Computed values

Formula & Case & Method & Remark & Result \\
\hline
tBuCOOH adsorbed on β-Si3N4(0001) with 6.0 F and 6.0 NH per nm² & coverage 0.67 per nm², intact & r2SCAN+rVV10 & - & sum of the net atomic Bader charges over the adsorbate 0.03 e; adsorption-induced vacuum level shift -0.42 eV \\
HCOOH/graphene (freestanding) & coverage 0.77 per nm², intact & r2SCAN+rVV10 & - & sum of the net atomic Bader charges over the adsorbate -0.02 e; work function change upon adsorption 0.00 eV \\
EtCp adsorbed on Ru(10-11) & - & rev-vdW-DF2 & - & Bader net charge Q_ads -0.57 e; work function change upon adsorption at one adsorbate per 0.93 nm² -1.13 eV; highest harmonic vibrational frequency of the adsorbate 3054 cm^-1 \\
AlMe2(OiPr) adsorbed on bare AlN(10-10) & coverage 0.59 per nm², intact & r2SCAN+rVV10 & at best metastable, as a reacted form is lower in r2SCAN+rVV10 & sum of the net atomic Bader charges over the adsorbate -0.08 e; adsorption-induced vacuum level shift -0.04 eV \\